First-principles data

r2SCAN meta-GGA run on CoS2Cl2 (space group C2/m, no. 12) finished: lattice constant a = 5.873 Å, lattice constant b = 10.13 Å, lattice constant c = 7.434 Å, density = 3.089 g/cm³, mean distance to the nearest neighbour = 2.157 Å, β of the conventional cell = 109.5 °
r2SCAN meta-GGA run on Ba3Sr3As4P2 (space group P-62m, no. 189), cesium substituting for barium (CsBa), on 1 of 9 sublattice sites finished: lattice constant a = 8.446 Å, lattice constant c = 6.458 Å, mean distance from the doped site to its 6 nearest neighbours = 3.479 Å, change in volume per atom = 1.075 %
DFT (PBEsol) run on FeSi-type PtAl, manganese substituting for platinum (MnPt), Mn doping level: 12.5% finished: lattice constant a = 4.871 Å, mean distance from the doped site to its 7 nearest neighbours = 2.660 Å, change in volume per atom = 0.138 %
r2SCAN meta-GGA run on Nb6IrSn (space group Pm-3, no. 200), arsenic substituting for tin (AsSn), on 1 of 4 sublattice sites finished: lattice constant a = 5.199 Å, mean distance from the doped site to its 12 nearest neighbours = 2.855 Å, change in volume per atom = -1.134 %
r2SCAN meta-GGA run on HfPd2Cu (space group P4/mmm, no. 123) finished: lattice constant a = 3.347 Å, lattice constant c = 5.584 Å
DFT (PBEsol) run on Mo5Al3 (space group C2/c), Cr substituting for Mo (14-fold site), 1 in 20 finished: lattice constant a = 11.01 Å, lattice constant b = 9.851 Å, lattice constant c = 4.915 Å, mean distance from the doped site to its 14 nearest neighbours = 2.800 Å, change in volume per atom = -0.907 %
r2SCAN meta-GGA run on Ag2CuAsSe4 (space group I-4, no. 82), tin substituting for arsenic (SnAs), on 1 of 5 sublattice sites finished: lattice constant a = 5.962 Å, lattice constant c = 11.05 Å, mean distance from the doped site to its 4 nearest neighbours = 2.555 Å, change in volume per atom = 0.824 %
r2SCAN meta-GGA run on Pb3SSe2 (space group C2/c), Cl substituting for S, 1 in 6 finished: lattice constant a = 7.472 Å, lattice constant b = 12.99 Å, lattice constant c = 7.558 Å, mean distance from the doped site to its 6 nearest neighbours = 3.182 Å, change in volume per atom = 0.852 %
DFT (PBEsol) run on cesium uranate (space group Cmmm, no. 65) finished: lattice constant a = 9.050 Å, lattice constant b = 11.34 Å, lattice constant c = 3.562 Å
DFT (PBEsol) run on tetragonal SrCuO2, gadolinium substituting for strontium (GdSr), on 1 of 8 sublattice sites finished: lattice constant a = 3.898 Å, lattice constant c = 3.368 Å, mean distance from the doped site to its 8 nearest neighbours = 2.447 Å, change in volume per atom = -0.958 %
r2SCAN+D3(BJ) run on AlSBr (space group C2/m, no. 12), germanium substituting for aluminum (GeAl), on 1 of 12 sublattice sites finished: lattice constant a = 13.98 Å, lattice constant b = 3.722 Å, lattice constant c = 6.703 Å, mean distance from the doped site to its 4 nearest neighbours = 2.432 Å, change in volume per atom = 0.591 %
HSE06 hybrid DFT run on chalcopyrite AgAlS2 (space group I-42d), Mo substituting for Al, 1 in 10 finished: lattice constant a = 5.737 Å, lattice constant c = 10.47 Å, mean distance from the doped site to its 4 nearest neighbours = 2.330 Å, change in volume per atom = 0.622 %
DFT (PBEsol) run on Rh4Ni (space group R-3m) finished: lattice constant a = 2.653 Å, lattice constant c = 31.95 Å, density = 12.03 g/cm³, mean distance to the nearest neighbour = 2.593 Å, shortest distance between two atoms = 2.553 Å
r2SCAN meta-GGA run on Au7In6Sn2 (space group R3, no. 146), germanium substituting for indium (GeIn) (11-fold site), on 1 of 12 sublattice sites finished: lattice constant a = 7.823 Å, lattice constant c = 19.67 Å, mean distance from the doped site to its 11 nearest neighbours = 3.098 Å, change in volume per atom = -1.457 %
HSE06 hybrid DFT run on triclinic bismuth tantalate, nickel substituting for bismuth (NiBi) (site 2 of 2), Ni doping level: 25% finished: lattice constant a = 5.527 Å, lattice constant b = 7.689 Å, lattice constant c = 7.848 Å, mean distance from the doped site to its 7 nearest neighbours = 2.322 Å, change in volume per atom = -0.442 %
r2SCAN meta-GGA run on YGaSe2 (space group R-3m, no. 166) finished: lattice constant a = 4.116 Å, lattice constant c = 21.69 Å
r2SCAN meta-GGA run on In3AlP3As (space group Amm2) finished: lattice constant a = 4.129 Å, lattice constant b = 8.265 Å, lattice constant c = 11.70 Å, density = 4.487 g/cm³, mean distance to the nearest neighbour = 2.491 Å, mean distance from P to its 4 nearest neighbours = 2.519 Å
r2SCAN meta-GGA run on MnAlF5 (space group Cmcm, no. 63), germanium substituting for aluminum (GeAl), on 1 of 6 sublattice sites finished: lattice constant a = 3.630 Å, lattice constant b = 9.919 Å, mean distance from the doped site to its 6 nearest neighbours = 1.955 Å, change in volume per atom = 2.356 %
r2SCAN meta-GGA run on V7Rh (space group Im-3m, no. 229), ruthenium substituting for rhodium (Ru_Rh), on 1 of 4 sublattice sites finished: lattice constant a = 5.953 Å, mean distance from the doped site to its 8 nearest neighbours = 2.554 Å, change in volume per atom = 0.017 %
r2SCAN meta-GGA run on Ag4Au4Al (space group Cm, no. 8) finished: lattice constant a = 12.14 Å, lattice constant b = 4.147 Å, lattice constant c = 8.616 Å, density = 13.45 g/cm³, mean distance to the nearest neighbour = 2.801 Å, β of the conventional cell = 134.8 °
r2SCAN meta-GGA run on ZrTiGe (space group P-62m, no. 189) finished: lattice constant a = 7.096 Å, lattice constant c = 3.742 Å, density = 6.463 g/cm³, mean distance to the nearest neighbour = 2.698 Å, shortest distance between two atoms = 2.571 Å
r2SCAN+D3(BJ) run on TiPtS3Se (space group Cm, no. 8) finished: lattice constant a = 12.63 Å, lattice constant b = 3.495 Å, lattice constant c = 5.858 Å
r2SCAN meta-GGA run on V4NiGaC2 (space group P-6m2, no. 187) finished: lattice constant a = 2.882 Å, lattice constant c = 12.55 Å
r2SCAN meta-GGA run on Y2C3N6 (space group P-1, no. 2), iridium substituting for yttrium (IrY), on 1 of 6 sublattice sites finished: lattice constant a = 3.660 Å, lattice constant b = 5.188 Å, lattice constant c = 7.498 Å, change in volume per atom = -2.681 %